Relaxed structures from a DFT study of the aqueous cleavage of the Si-O bond of Si(OSiH3)F2-OSiH3 (a cluster model of SiO2) by F⁻; 3 further explicit waters

They can include metastable forms and fragments. Learned potentials proposed many of the starting structures.

An intermediate (3 F, 12 H, 5 O and 3 Si atoms, charge -1, singlet), relaxed in B3LYP-D4 in a continuum of water:
23
pbc="F F F"
F -0.02 -0.095 -2.862
Si 0.268 -0.257 -1.2
F 0.315 -1.948 -1.246
O 0.719 -0.401 0.702
Si 0.993 0.953 1.664
O 0.268 1.447 -0.865
Si 0.601 2.803 -1.696
F 1.953 -0.236 -1.474
O -2.321 -2.431 0.64
O 0.028 -2.56 1.93
O -1.43 -0.386 -0.791
H 1.338 0.374 2.988
H -0.212 1.79 1.828
H 2.147 1.728 1.172
H 0.689 3.93 -0.731
H -0.467 3.123 -2.682
H 1.89 2.723 -2.434
H -3.061 -2.121 1.182
H -1.803 0.474 -0.559
H 0.509 -1.285 1.168
H 0.508 -3.352 1.643
H -2.034 -1.637 0.099
H -0.879 -2.634 1.523
